Within r2SCAN+rVV10, SnTeI6 (C2/m) is found to have an average QTAIM atomic volume of Sn of 21.0 Å3, an average QTAIM atomic volume of Te of 26.8 Å3 and an average QTAIM atomic volume of I of 45.5 Å3. Within r²SCAN, the Rh-Ir-Pt compound RhIrPt (P4/nmm) is found to have an average QTAIM atomic volume of Rh of 13.2 Å3, an average QTAIM atomic volume of Ir of 14.4 Å3 and an average QTAIM atomic volume of Pt of 15.5 Å3. La3Sc2Ag3 (Immm) was studied in r²SCAN, where its average QTAIM atomic volume of La equals 26.5 Å3, its average QTAIM atomic volume of Sc equals 20.9 Å3 and its average QTAIM atomic volume of Ag equals 31.5 Å3. BaAl2Se4 (barium aluminum selenide) (I422) was studied in r2SCAN+rVV10, where its average QTAIM atomic volume of Ba equals 28.1 Å3, its average QTAIM atomic volume of Al equals 6.0 Å3 and its average QTAIM atomic volume of Se equals 39.0 Å3. Ba3BiRu2O9 (C2/c) was studied in r²SCAN, where its average QTAIM atomic volume of Ba equals 23.3 Å3, its average QTAIM atomic volume of Bi equals 15.9 Å3, its average QTAIM atomic volume of Ru equals 10.0 Å3 and its average QTAIM atomic volume of O equals 13.4 Å3. Within r²SCAN, the Ti-Pd-Sn compound Ti6Pd5Sn (Immm) is found to have an average QTAIM atomic volume of Ti of 11.2 Å3, an average QTAIM atomic volume of Pd of 20.6 Å3 and an average QTAIM atomic volume of Sn of 22.2 Å3. Within r²SCAN, the Sr-Pd-Cu compound Sr3Pd2Cu (Pnma) is found to have an average QTAIM atomic volume of Sr of 22.4 Å3, an average QTAIM atomic volume of Pd of 38.6 Å3 and an average QTAIM atomic volume of Cu of 22.4 Å3. the Y-Pd-Zn-In compound YPdZnIn (F-43m) was studied in r²SCAN, where its average QTAIM atomic volume of Y equals 15.0 Å3, its average QTAIM atomic volume of Pd equals 22.9 Å3, its average QTAIM atomic volume of Zn equals 18.3 Å3 and its average QTAIM atomic volume of In equals 21.3 Å3. Fr3P2 (francium phosphide) (C2/c) was studied in r2SCAN+rVV10, where its average QTAIM atomic volume of Fr equals 41.9 Å3 and its average QTAIM atomic volume of P equals 36.5 Å3. Within r²SCAN, the Ti-Ni-Cu compound TiNi6Cu (P4/mmm) is found to have an average QTAIM atomic volume of Ti of 8.7 Å3, an average QTAIM atomic volume of Ni of 11.5 Å3 and an average QTAIM atomic volume of Cu of 10.6 Å3. Within r²SCAN, the V-Pd-Au compound VPd12Au3 (P4/mmm) is found to have an average QTAIM atomic volume of V of 9.9 Å3, an average QTAIM atomic volume of Pd of 15.2 Å3 and an average QTAIM atomic volume of Au of 17.2 Å3. Within r2SCAN+rVV10, C12H17BrO2 (P-1) is found to have an average QTAIM atomic volume of C of 7.8 Å3, an average QTAIM atomic volume of H of 6.4 Å3, an average QTAIM atomic volume of O of 17.8 Å3 and an average QTAIM atomic volume of Br of 36.1 Å3. Within r2SCAN+rVV10, Pd2TiTe3 (palladium titanium telluride) (P2_1/m) is found to have an average QTAIM atomic volume of Pd of 19.2 Å3, an average QTAIM atomic volume of Ti of 10.8 Å3 and an average QTAIM atomic volume of Te of 32.4 Å3. HfTaC2 (hafnium tantalum carbide) (R-3m) was studied in r²SCAN, where its average QTAIM atomic volume of Hf equals 10.8 Å3, its average QTAIM atomic volume of Ta equals 10.9 Å3 and its average QTAIM atomic volume of C equals 12.6 Å3. Within r²SCAN, the Mn-Au compound MnAu (P4/mmm) is found to have an average QTAIM atomic volume of Mn of 11.3 Å3 and an average QTAIM atomic volume of Au of 21.6 Å3. Within r2SCAN+rVV10, C28H32Br2CuN8O2 (P-1) is found to have an average QTAIM atomic volume of N of 11.9 Å3, an average QTAIM atomic volume of H of 5.8 Å3, an average QTAIM atomic volume of Cu of 9.9 Å3, an average QTAIM atomic volume of C of 10.2 Å3, an average QTAIM atomic volume of O of 18.7 Å3 and an average QTAIM atomic volume of Br of 39.7 Å3.